Computed values

compound, system, method, remark, result
fluorinated silicate glass (SiOF) containing 7 at.% F (Si36F8O68 cell), "reaction Si-O + H2 → Si-H + H-O of one molecule with one Si-O bond, at one 1.62 Å bond picked as typical, with the attacked Si bonded to 4 O, and the leaving O to 2 Si at an angle of 150° to the bond", transition-state theory on r²SCAN+rVV10, not checked against measurements; the glass is a bond-switching model; no tunnelling or back reaction, log10(A/s⁻¹) at 25 °C (ZPE term included in A) 8.6; intrinsic rate constant at 400 °C with the molecule in place at the bond (log10 of the value in s⁻¹) -12.0; log10 of the number of reactions per bond per second at 400 °C when equilibrated with the gas at 1 bar -13.8; log10(A/s⁻¹) at 400 °C (ZPE term included in A) 8.7; intrinsic rate constant at 900 °C with the molecule in place at the bond (log10 of the value in s⁻¹) -3.3; log10 of the number of reactions per bond per second at 900 °C when equilibrated with the gas at 1 bar -5.2
amorphous phase of TiO2, "reaction Ti-O + H2O → Ti-OH + H-O of one molecule with one Ti-O bond, at one 1.77 Å bond picked as typical, with the attacked Ti bonded to 6 O, and the leaving O to 2 Ti at an angle of 155° to the bond", transition-state theory on r²SCAN+rVV10, "not checked against measurements; a learned potential made the glass; other bonds change too; includes the molecule's move from another atom, where it may react more easily; rough, as the saddle's unstable mode wasn't resolved; the attacked bond doesn't fully break; no tunnelling or back reaction", log10(A/s⁻¹) at 25 °C (ZPE term included in A) 13.6; log10(A/s⁻¹) at 400 °C (ZPE term included in A) 13.4; log10(A/s⁻¹) at 900 °C (ZPE term included in A) 13.4
BSG oxide with a 4:15 B-to-Si atomic ratio (simulation cell Si30B8O72), "reaction Si-O + HF → Si-F + H-O of one molecule with one Si-O bond, at one 1.63 Å bond picked for a low transition state, with the attacked Si bonded to 4 O, and the leaving O to 2 Si at an angle of 133° to the bond", transition-state theory on r²SCAN+rVV10, not checked against measurements; the glass is a bond-switching model; no tunnelling or back reaction, log10(A/s⁻¹) at 25 °C (ZPE term included in A) 13.2; intrinsic rate constant at 400 °C with the molecule in place at the bond (log10 of the value in s⁻¹) 4.2; log10 of the number of reactions per bond per second at 400 °C when equilibrated with the gas at 1 bar 1.4; log10(A/s⁻¹) at 400 °C (ZPE term included in A) 12.4; intrinsic rate constant at 900 °C with the molecule in place at the bond (log10 of the value in s⁻¹) 7.5; log10 of the number of reactions per bond per second at 900 °C when equilibrated with the gas at 1 bar 3.2
"hydrogenated amorphous silicon carbonitride (a-SiCN:H, 39 at.% H, Si36N22C28H54 cell)", "reaction Si-C + CH3OH → Si-OCH3 + H-C of one molecule with one Si-C bond, at one 1.96 Å bond picked for a low transition state, with the attacked Si bonded to 1 N and 3 C, and the leaving C to 1 H and 3 Si at angles of 102°, 111° and 121° to the bond", transition-state theory on r²SCAN+rVV10, not checked against measurements; the glass is a bond-switching model; no tunnelling or back reaction, log10(A/s⁻¹) at 25 °C (ZPE term included in A) 12.3; intrinsic rate constant at 400 °C with the molecule in place at the bond (log10 of the value in s⁻¹) 4.8; log10 of the number of reactions per bond per second at 400 °C when equilibrated with the gas at 1 bar -1.9; log10(A/s⁻¹) at 400 °C (ZPE term included in A) 11.9; intrinsic rate constant at 900 °C with the molecule in place at the bond (log10 of the value in s⁻¹) 7.7; log10 of the number of reactions per bond per second at 900 °C when equilibrated with the gas at 1 bar 0.6